DFT results

## Mo3HfS7Te (#156)
r2SCAN+D3(BJ) results
volume: 19.6 Å3/atom

## tin sesquioxide (#14)
GGA-PBEsol results
static dielectric constant: 20.6

## Ti5Zn (P4/mmm)
PET-OMAD-S (machine-learned potential) results
remark: doubtful: it relaxed to a cell whose proportions differ from the given one's by over 8%
C44: 60.82 GPa
Poisson's ratio (Voigt–Reuss–Hill average): 0.356
polycrystalline longitudinal elastic wave velocity v_l: 5.208 km/s
speed of sound (shear waves, polycrystal): 2.464 km/s
Debye temperature Θ_D from the average sound velocity: 327.3 K

## C11b Cr2Al (I4/mmm), +1.6% biaxial strain in the (110) plane
r²SCAN results
remark: without LO-TO splitting
top zone-centre optical mode: 397 cm-1